## Sc<sub>4</sub>SbAsS<sub>2</sub> (R-3m, no. 166), 2 + 2 superlattice
r2SCAN results
density of states N(E) averaged over approximately E<sub>F</sub> ± 0.4 eV: 0.408 states/eV per atom

## IrAl<sub>2</sub> (Fm-3m, no. 225)
HSE06 results
density of states N(E) averaged over approximately E<sub>F</sub> ± 0.4 eV: 0.355 states/eV per atom

## LaFeGe (P4/nmm, no. 129)
v2-sregTM results
density of states N(E) averaged over approximately E<sub>F</sub> ± 0.4 eV: 0.879 states/eV per atom

## Pd<sub>3</sub>Cu<sub>2</sub>Sb (Cmmm, no. 65)
r2SCAN results
density of states N(E) averaged over approximately E<sub>F</sub> ± 0.4 eV: 0.354 states/eV per atom

## MoTe2F (R-3m)
HSE06 results
remark: doubtful: the cell's symmetry or starting geometry may have kept it from a lower structure
density of states N(E) averaged over approximately E<sub>F</sub> ± 0.4 eV: 0.412 states/eV per atom

## Ir<sub>2</sub>SnGe (P-6m2, no. 187), 1 + 1 superlattice
WC results
density of states N(E) averaged over approximately E<sub>F</sub> ± 0.4 eV: 0.371 states/eV per atom
largest normal-mode wavenumber at the simulation cell's Brillouin-zone center: 191.9 cm^-1

## Mn6CoNi (P-6m2), 1 + 1 superlattice
PBEsol results
density of states N(E) averaged over approximately E<sub>F</sub> ± 0.4 eV: 1.360 states/eV per atom
near-E<sub>F</sub> spin polarization: 0.43 %
largest local spin magnetic moment μ<sub>spin</sub>: 0.140 μB

## Au2Ga (Pnma)
HSE12 results
remark: doubtful: the cells may differ in a second way, such as a distortion that only some of them made, so their differences needn't come from the stated change
density of states N(E) averaged over approximately E<sub>F</sub> ± 0.4 eV: 0.211 states/eV per atom